Calculated properties

- wurtzite AlN with Cr replacing Al at the 180° domain wall on (10-10), the zigzag inversion boundary IDB*, charge 0, one defect per 93 Å² of wall: r2SCAN+rVV10 (remark: not checked against measurements) domain-wall binding energy of the defect (positive = bound) 0.236 eV, abs(ΔE) between the two domains 0.000 eV
- N substituting for O at the 180° domain wall on (010) in ferroelectric orthorhombic (Pca2_1) HfO2, with the tetragonal pattern reversed and the polar layers in register, which is locally Pbca, charge -1, defect at (0.25, 0.75, 0.25) of the non-polar parent's cell, 3-fold O site, one defect per 53 Å² of wall: HSE06 on r2SCAN+rVV10 geometries (remark: not checked against measurements; uncorrected for its images' field, which can attract the wall) domain-wall binding energy of the defect (positive = bound) 0.061 eV, abs(ΔE) between the two domains 0.000 eV
- proton bound to O at the 180° domain wall on (11-20) in R3c LiNbO3, the Y wall, charge +1, defect at (0.625, 0.875, 0.25) of the non-polar parent's rhombohedral cell, one defect per 82 Å² of wall: HSE06 on r2SCAN+rVV10 geometries (remark: not checked against measurements; uncorrected for its images' field, which can attract the wall) domain-wall binding energy of the defect (positive = bound) 0.105 eV, abs(ΔE) between the two domains 0.017 eV
- Gd substituting for Hf at the 180° domain wall on (010) in ferroelectric orthorhombic (Pca2_1) HfO2, with the tetragonal pattern reversed and the polar layers in register, which is locally Pbca, charge -1, defect at (0, 0, 0) of the non-polar parent's cell, one defect per 53 Å² of wall: PBEsol on r2SCAN+rVV10 geometries (remark: not checked against measurements; uncorrected for its images' field, which can attract the wall) domain-wall binding energy of the defect (positive = bound) 0.048 eV, abs(ΔE) between the two domains 0.000 eV
- Sc substituting for Ga paired with an N vacancy at the 180° domain wall on (21-30) in wurtzite GaN, an IDB* with a kink every 2½ cells, whose step moves those kinks, charge +1, defect at (0.333, 0.667, 0) and (0.333, 0.667, -0.5) of the non-polar parent's cell, one defect per 87 Å² of wall: PBEsol on r2SCAN+rVV10 geometries (remark: not checked against measurements; uncorrected for its images' field, which can attract the wall) domain-wall binding energy of the defect (positive = bound) 0.410 eV, abs(ΔE) between the two domains 0.029 eV
- Al in place of Zr paired with a vacancy of O at the 180° domain wall on (100) in polar orthorhombic (Pca21) ZrO2, with the tetragonal pattern kept and the polar layers in register, charge +1, defect at (0, 0, 0) and (0.25, -0.25, 0.25) of the non-polar parent's cell, 3-fold O site, one defect per 51 Å² of wall: r2SCAN on r2SCAN+rVV10 geometries (remark: not checked against measurements; the defect partly reverses its neighbours; the wall slides freely from some places; the fixed cell favours places midway through a step; uncorrected for its images' field, which can attract the wall) domain-wall binding energy of the defect (positive = bound) 0.171 eV
- (Sr_Hf, V_O) defect pair at the 180° domain wall parallel to (010) in the polar orthorhombic Pca2₁ phase of HfO2, with the tetragonal pattern kept and the polar layers in register, charge 0, defect at (0, 0, 0) and (0.25, -0.25, 0.25) of the non-polar parent's cell, 3-fold O site, one defect per 53 Å² of wall: LDA on r2SCAN+rVV10 geometries (remark: not checked against measurements; the defect partly reverses its neighbours; the defect changes its form as the wall passes; a layer can be half reversed, so the wall's places are only nominal) domain-wall binding energy of the defect (positive = bound) 0.593 eV
- wurtzite AlN with C replacing N at the 180° domain wall on (21-30), an IDB* with a kink every 2½ cells, whose step moves those kinks, charge -1, one defect per 123 Å² of wall: LDA on r2SCAN+rVV10 geometries (remark: not checked against measurements; uncorrected for its images' field, which can attract the wall) domain-wall binding energy of the defect (positive = bound) 0.012 eV, abs(ΔE) between the two domains 0.000 eV
- wurtzite AlN with Hf replacing Al at the 180° domain wall on (10-10), the zigzag inversion boundary IDB*, at +2% biaxial strain across the polar axis, charge +1, one defect per 93 Å² of wall: r2SCAN on r2SCAN+rVV10 geometries (remark: not checked against measurements; uncorrected for its images' field, which can attract the wall) domain-wall binding energy of the defect (positive = bound) 0.062 eV, abs(ΔE) between the two domains 0.000 eV
- Ta in place of Al at the 180° domain wall on (10-10) in wurtzite AlN, the zigzag inversion boundary IDB*, charge +2, one defect per 185 Å² of wall: HSE06 on r2SCAN+rVV10 geometries (remark: not checked against measurements; uncorrected for its images' field, which can attract the wall) domain-wall binding energy of the defect (positive = bound) 0.114 eV, abs(ΔE) between the two domains 0.000 eV
- a vacancy of O at the 180° domain wall on (21-30) in wurtzite ZnO, an IDB* with a kink every 2½ cells, whose step moves those kinks, charge 0, one defect per 89 Å² of wall: LDA on r2SCAN+rVV10 geometries (remark: not checked against measurements) domain-wall binding energy of the defect (positive = bound) 0.108 eV, abs(ΔE) between the two domains 0.001 eV
- Sc substituting for Al paired with an N vacancy at the 180° domain wall on (21-30) in wurtzite AlN, an IDB* with a kink every 2½ cells, whose step moves those kinks, charge +1, defect at (0.333, 0.667, 0) and (-0.333, 0.333, 0) of the non-polar parent's cell, one defect per 82 Å² of wall: r2SCAN+rVV10 (remark: not checked against measurements; uncorrected for its images' field, which can attract the wall) domain-wall binding energy of the defect (positive = bound) 0.326 eV, abs(ΔE) between the two domains 0.000 eV
- a vacancy of O at the 180° domain wall on (010) in polar orthorhombic (Pca21) Hf0.5Zr0.5O2, with the tetragonal pattern reversed and the polar layers in register, which is locally Pbca, cations ordered in planes that alternate along c, at +1% biaxial strain across the polar axis, charge +2, defect at (0.25, 0.25, 0.25) of the non-polar parent's cell, 4-fold O site, one defect per 53 Å² of wall: r2SCAN+rVV10 (remark: not checked against measurements; uncorrected for its images' field, which can attract the wall) domain-wall binding energy of the defect (positive = bound) 0.001 eV, abs(ΔE) between the two domains 0.076 eV
- vacant O site at the (100)-oriented 180° domain wall in tetragonal-phase BaTiO3, with a and b clamped to SrTiO3, charge +2, defect at (0.5, 0, 0.5) of the non-polar parent's cell, one defect per 65 Å² of wall: LDA on r2SCAN+rVV10 geometries (remark: not checked against measurements; uncorrected for its images' field, which can attract the wall) domain-wall binding energy of the defect (positive = bound) 0.005 eV, abs(ΔE) between the two domains 0.001 eV
- Mg_Al–Hf_Al complex at a (21-30)-oriented 180° domain wall in wurtzite-phase AlN, an IDB* with a kink every 2½ cells, whose step moves those kinks, charge 0, defect at (0.333, 0.667, 0) and (-0.333, 0.333, -0.5) of the non-polar parent's cell, one defect per 82 Å² of wall: LDA on r2SCAN+rVV10 geometries (remark: not checked against measurements) domain-wall binding energy of the defect (positive = bound) 0.053 eV, abs(ΔE) between the two domains 0.078 eV
- (Al_Hf, V_O) defect pair at the 180° domain wall parallel to (100) in the polar orthorhombic Pca2₁ phase of Hf0.5Zr0.5O2, with the tetragonal pattern reversed and the polar layers in register, cations ordered in planes that alternate along c, charge +1, defect at (0, 0, 0) and (0.25, -0.25, -0.25) of the non-polar parent's cell, 3-fold O site, one defect per 51 Å² of wall: LDA on r2SCAN+rVV10 geometries (remark: not checked against measurements; the defect partly reverses its neighbours; the defect changes its form as the wall passes; a layer can be half reversed, so the wall's places are only nominal; the wall slides freely from some places; the wall is held partway through a step, so it depends on the defects' spacing; uncorrected for its images' field, which can attract the wall) domain-wall binding energy of the defect (positive = bound) 1.069 eV